| compound | space group | measured | functional | remark | E_f [eV/atom] |
|---|---|---|---|---|---|
| TaMo₃Se₈ | Pm | - | MACE-MPA-0 (machine-learned potential) | doubtful: it includes the strain energy of another functional's geometry | -0.7 |
| YNi₂Ga | R-3m | - | rev-vdW-DF2 | doubtful: it includes the strain energy of another functional's geometry | -0.6 |
| HgPb₃Te₄ | Pm-3m | - | DFT-LDA | - | -0.3 |
| YAg₂GaAl | P4/nmm | - | PET-OMAD-S (machine-learned potential) | - | -0.4 |
| Zr3CoSi2 | Pnma | - | r2SCAN+rVV10 | doubtful: it includes the strain energy of another functional's geometry | -0.8 |
| ordered LiTe₀.₅S₁.₅ | P2₁/c | - | r2SCAN meta-GGA | doubtful: it includes the strain energy of another functional's geometry | -0.8 |
| Sc₃AlO₆ | Cmc2₁ | - | r2SCAN+rVV10 | - | -3.7 |
| ZrNiCuSi₂ | I-4m2 | - | r2SCAN meta-GGA | - | -0.7 |
| Cd₂Al₈Sb₂AsP₅Se₂ | Pm | - | r2SCAN+D3(BJ) | doubtful: it includes the strain energy of another functional's geometry | -0.6 |
| NbNi | P4/mmm | NbNi (phase not stated): formation enthalpy -45.2 kJ/mol | DFT-LDA | doubtful: it includes the strain energy of another functional's geometry | -0.1 |
| Y₃InO | P6₃/mmc | - | HSE06 hybrid DFT | - | -1.5 |
| MgAs₂O₆ | P-31m | - | HSE06 hybrid DFT | - | -1.7 |
| Hf₃Ir₃Co₃Al₂In | Imm2 | - | vdW-DF2 | doubtful: it includes the strain energy of another functional's geometry | -0.6 |
| Cs₂MnF₂Cl₄ | I4/mmm | - | r2SCAN+rVV10 | doubtful: it includes the strain energy of another functional's geometry | -2.2 |
| IrPt₃ | Pm-3m | - | DFT (PBEsol) | - | 0.1 |
| Lu₅ScIrO₁₂ | P1 | - | DFT (PBEsol) | - | -3.0 |